NaAlO2 (Fd-3m, no. 227), gap: own, wavelength: 800, thickness: 500
functional: r2SCAN with independent particles and r2SCAN's gap, at long wavelengths
zero-frequency IPA refractive index n(0): 1.57
IPA birefringence Δn(0) in the static limit: 0.000
experimental value: NaAlO2 (Pna21): refractive index 1.566 (at 589 nm)

Zn4SbPI2 (I-4, no. 82), gap: G0W0, wavelength: 1550, thickness: 500
functional: r2SCAN+rVV10 with independent particles and G0W0's gap, at long wavelengths
zero-frequency IPA refractive index n(0): 2.58
IPA birefringence Δn(0) in the static limit: 0.023

Mo2Se3S (P3m1, no. 156), gap: HSE06, wavelength: 589, thickness: 500
functional: r2SCAN+rVV10 with independent particles and HSE06's gap, at long wavelengths
zero-frequency IPA refractive index n(0): 3.59
IPA birefringence Δn(0) in the static limit: 0.769

Rb3BN2 (R-3c, no. 167), gap: HSE06, wavelength: 589, thickness: 500
functional: r2SCAN with independent particles and HSE06's gap, at long wavelengths
zero-frequency IPA refractive index n(0): 1.84
IPA birefringence Δn(0) in the static limit: 0.125

CdInBr3 (Pm-3m, no. 221), gap: HSE06, wavelength: 589, thickness: 500
functional: r2SCAN with independent particles and HSE06's gap, at long wavelengths
zero-frequency IPA refractive index n(0): 2.10
IPA birefringence Δn(0) in the static limit: 0.000

RaTeI (P4bm, no. 100), gap: own, wavelength: 589, thickness: 500
functional: r2SCAN with independent particles and r2SCAN's gap, at long wavelengths
zero-frequency IPA refractive index n(0): 2.75
IPA birefringence Δn(0) in the static limit: 0.732

Zr2SnO5 (P2_1/c, no. 14), gap: G0W0, wavelength: 589, thickness: 500
functional: r2SCAN with independent particles and G0W0's gap, at long wavelengths
zero-frequency IPA refractive index n(0): 2.26
IPA birefringence Δn(0) in the static limit: 0.052

NbTeCl (R3m, no. 160), gap: HSE06, wavelength: 589, thickness: 500
functional: r2SCAN+rVV10 with independent particles and HSE06's gap, at long wavelengths
zero-frequency IPA refractive index n(0): 3.34
IPA birefringence Δn(0) in the static limit: 0.874

Na3TaO4 (C2/m, no. 12), gap: HSE06, wavelength: 589, thickness: 500
functional: r2SCAN with independent particles and HSE06's gap, at long wavelengths
zero-frequency IPA refractive index n(0): 1.69
IPA birefringence Δn(0) in the static limit: 0.014

Rb2ZrAs2 (Ibam), gap: HSE06, wavelength: 589, thickness: 500
functional: r2SCAN+rVV10 with independent particles and HSE06's gap, at long wavelengths
zero-frequency IPA refractive index n(0): 2.56
IPA birefringence Δn(0) in the static limit: 0.761

Cs2CdGe4 (Imm2, no. 44), gap: own, wavelength: 1550, thickness: 500
functional: r2SCAN+rVV10 with independent particles and r2SCAN+rVV10's gap, at long wavelengths
zero-frequency IPA refractive index n(0): 2.82
IPA birefringence Δn(0) in the static limit: 0.678

B1 CsF, gap: HSE06, wavelength: 589, thickness: 500
functional: r2SCAN with independent particles and HSE06's gap, at long wavelengths
zero-frequency IPA refractive index n(0): 1.52
IPA birefringence Δn(0) in the static limit: 0.000
experimental value: refractive index 1.506 (at 300 nm)

PbSn(OH)4 (C2), gap: HSE06, wavelength: 589, thickness: 500
functional: r2SCAN+rVV10 with independent particles and HSE06's gap, at long wavelengths
zero-frequency IPA refractive index n(0): 1.96
IPA birefringence Δn(0) in the static limit: 0.068

Li4BaSn4Te7 (P-3m1, no. 164), gap: HSE06, wavelength: 589, thickness: 30
functional: r2SCAN with independent particles and HSE06's gap, at long wavelengths
zero-frequency IPA refractive index n(0): 3.66
IPA birefringence Δn(0) in the static limit: 0.229

InAl2P3 (Imm2, no. 44), gap: HSE06, wavelength: 589, thickness: 500
functional: r2SCAN+rVV10 with independent particles and HSE06's gap, at long wavelengths
zero-frequency IPA refractive index n(0): 2.79
IPA birefringence Δn(0) in the static limit: 0.026

CuHgSi3As5 (P1), gap: HSE06, wavelength: 589, thickness: 500
functional: r2SCAN with independent particles and HSE06's gap, at long wavelengths
zero-frequency IPA refractive index n(0): 3.76
IPA birefringence Δn(0) in the static limit: 0.222